{"formula": "SiO₂/Si(001) interface with a nearby oxygen vacancy", "case": "0.1 Å into the Si from interface 1, total charge +1, reaction: Si-H-Si → Si-Si + H on a nearby anion", "xc": "HISS + transition-state theory with a kT/h prefactor", "remark": "one path at one site in one model; more than one step, with one saddle converged; the products have a lower arrangement; not checked against measurements", "log10 of the zero-point-corrected reverse rate per second (at 125 °C)": 4.2, "log10 of the zero-point-corrected reverse rate per second (at 400 °C)": 8.0}
{"formula": "an O vacancy near the interface of amorphous HfO2 on amorphous InGaZn4O7", "case": "0.2 Å into the amorphous HfO2 from interface 1, total charge +2, reaction: H in the O vacancy + H on a nearby anion → the vacancy + H2", "xc": "HSE06 + transition-state theory with a kT/h prefactor", "remark": "one path at one site in one model; the vacancy has moved by the end; may include a change elsewhere in the stack; not checked against measurements", "log10 of the zero-point-corrected reverse rate per second (at 125 °C)": -1.8, "log10 of the zero-point-corrected reverse rate per second (at 400 °C)": 4.4}
{"formula": "regular O atom near the interface of SiO2 on Si0.75Ge0.25(001) strained to Si", "case": "0.5 Å into the amorphous SiO2 from interface 1, total charge +1, reaction: H in a bond of the channel → H on the interface's O", "xc": "HSE06 + transition-state theory with a kT/h prefactor", "remark": "one path at one site in one model; not checked against measurements", "log10 of the zero-point-corrected reverse rate per second (at 125 °C)": -2.0, "log10 of the zero-point-corrected reverse rate per second (at 400 °C)": 4.3}
{"formula": "O vacancy near the amorphous HfO₂/amorphous SiO₂ interface (model 2)", "case": "5.3 Å into the amorphous SiO2 from interface 1, total charge 0, reaction: Si-Si + a free H atom → Si• + H-Si, or a bridge of H", "xc": "HSE06 + transition-state theory with a kT/h prefactor", "remark": "one path at one site in one model; not checked against measurements", "log10 of the zero-point-corrected reverse rate per second (at 125 °C)": -7.2, "log10 of the zero-point-corrected reverse rate per second (at 400 °C)": 1.2}
{"formula": "Si dangling bond back-bonded to three Si atoms near the Si₂N₂O/Si(001) interface", "case": "1.0 Å into the Si from interface 2, total charge 0, reaction: Si• + H2O → Si-OH + H", "xc": "HISS + transition-state theory with a kT/h prefactor", "remark": "one path at one site in one model; the bonds that change differ from those named; the released atom ends up bonded, not free; not checked against measurements", "log10 of the zero-point-corrected reverse rate per second (at 125 °C)": -5.8, "log10 of the zero-point-corrected reverse rate per second (at 400 °C)": 2.1}
{"formula": "a Ga dangling bond (backed by two As and one O) near the interface of Al2O3 on cation-terminated In0.5Ga0.5As(001)", "case": "0.5 Å into the In0.5Ga0.5As from interface 1, the upper cation-terminated (001) face of In0.5Ga0.5As against Al2O3, total charge 0, reaction: among the atoms of Ga• + HCl, a step that breaks As-In, In-O, O-Al and Cl-H and forms In-O, In-Cl, Ga-H and Al-O", "xc": "r²SCAN+rVV10 + transition-state theory with a kT/h prefactor", "remark": "one path at one site in one model; a more direct path may be much lower; an end point may not be fully relaxed; not checked against measurements", "log10 of the zero-point-corrected reverse rate per second (at 125 °C)": 7.8, "log10 of the zero-point-corrected reverse rate per second (at 400 °C)": 10.1}
{"formula": "O vacancy near the interface of HfO₂/SiO₂ on Si(110)", "case": "0.4 Å into the amorphous SiO2 from interface 3, the second interface of SiO2 with HfO2, total charge 0, reaction: Si-Si + H2 → Si-H + H-Si", "xc": "r²SCAN+rVV10 + transition-state theory with a kT/h prefactor", "remark": "one path at one site in one model; not checked against measurements", "log10 of the zero-point-corrected reverse rate per second (at 125 °C)": -15.5, "log10 of the zero-point-corrected reverse rate per second (at 400 °C)": -3.7}
{"formula": "Si dangling bond back-bonded to three Si atoms near the HfO₂/Si(001) interface", "case": "0.6 Å into the Si from interface 1, the upper (001) face of Si against HfO2, total charge 0, reaction: Si• + HCl → Si-Cl + H", "xc": "HSE06 + transition-state theory with a kT/h prefactor", "remark": "one path at one site in one model; the bonds that change differ from those named; the released atom ends up bonded, not free; not checked against measurements", "log10 of the zero-point-corrected reverse rate per second (at 125 °C)": -4.8, "log10 of the zero-point-corrected reverse rate per second (at 400 °C)": 2.7}